Calculated properties

When the jump of one solute Ru atom into a neighboring Al vacancy in Al (Fm-3m) (2.83 Å jump with fractional vector 0, 0.5, 0.5) is calculated with PBEsol + a wind-force scattering model (remark: the same calculation in r2SCAN missed its lab check), the electron-wind coefficient K, the wind's effective charge times the resistivity (negative if pushed along the electron flow) (current along the jump) is -910 μΩ cm.
We ran PBEsol + a wind-force scattering model on the exchange of a solute Ge atom with a neighboring Ru vacancy in Ru (P6<sub>3</sub>/mmc) (2.7 Å hop along (1, 1, 0) in fractional coordinates) (remark: the same calculation in r2SCAN missed its lab check; its sign is often wrong in transition metals) and found that its electron-wind coefficient K, the wind's effective charge times the resistivity (negative if pushed along the electron flow) (current along the jump) is 85 μΩ cm.
We ran PBEsol + a wind-force scattering model on the jump of one solute Al atom into a neighboring Mo vacancy in Mo (Im-3m) (2.73 Å jump with fractional vector 0.5, 0.5, 0.5) (remark: the same calculation in r2SCAN missed its lab check; its sign is often wrong in transition metals) and found that its electron-wind coefficient K, the wind's effective charge times the resistivity (negative if pushed along the electron flow) (current along the jump) is 43 μΩ cm.
When the exchange of a solute Co atom with a neighboring Ir vacancy in Ir (Fm-3m) (2.72 Å hop along (0, 0.5, 0.5) in fractional coordinates) is calculated with RPBE + a wind-force scattering model (remark: the same calculation in r2SCAN missed its lab check; the saddle point is unconfirmed; its sign is often wrong in transition metals), the electron-wind coefficient K, the wind's effective charge times the resistivity (negative if pushed along the electron flow) (current along the jump) is 47 μΩ cm.